DFT results

Formula  Symmetry  System  Theory  Remark  Result  lab value
skippenite (Bi2Se2Te)  R-3m  sheet, 3 layers  PBEsol+D3  -  E_vac − E_VBM 5.49 eV  -
Sb2SeTe2  R3m  2D form, 2-layer slab  PBE+D3(BJ)  -  average nearest-neighbour interatomic distance 2.946 Å; out-of-plane distance between the outermost atoms 17.03 Å; average interlayer distance d 9.783 Å  -
graphite (C)  P6_3/mmc  neutral V(C) center (site 2 of 2), 36-atom simulation cell  rev-vdW-DF2  -  mean outward relaxation of the nearest neighbours around the defect 0.041 Å; maximum displacement of a host atom from its unrelaxed position 0.041 Å  -
PbSi2C3  P6_3mc  neutral C(Si) center (site 2 of 2), 36-atom simulation cell  PBEsol+D3(BJ)  -  computed largest eigenvalue gap in the neighborhood of the Fermi level 0.276 eV; computed energy gap between occupied and unoccupied states 0.276 eV  -
rhombohedral BiFeO3  R3c  neutral Fe vacancy, 30-atom cell, from the pure elements  r²SCAN  doubtful: it includes the strain energy of another functional's geometry  formation energy 5.62 eV  -
Al2NP  P3m1  -  PBE  -  ΔEf -0.68 eV/atom  -
B2 PdCu  -  -  PBEsol  -  length of lattice vector a 2.963 Å  a = 2.96 Å (β, cP2)
GeSi4C(11-20)  P3m1  slab thickness = 7.2 Å  PBEsol  -  average nearest-neighbour interatomic distance 2.114 Å; separation of the film's two opposite outermost atomic planes 6.638 Å; separation of the closest pair of atoms 1.816 Å  -
Ge2AlSi13  P1  middle pair  r²SCAN  -  energy change ΔE on forming the pair from isolated defects -0.030 eV  -
Sc3AlN4  R-3m  (11-20) surface, 7.8 Å film  LDA  -  E_vac − E_VBM 3.37 eV  -
osbornite (TiN)  -  (001) surface plane, slab thickness = 16.8 Å  r²SCAN  doubtful: it includes the strain energy of another functional's geometry  surface formation energy 1.44 J/m²  -
CdInSrSb2  P3m1  Sn(Sb) center (next to 1 Cd and 3 In), Sn doping level: 16.7%  r²SCAN  -  DOS near EF (about ±0.4 eV) 0.261 states/eV per atom  -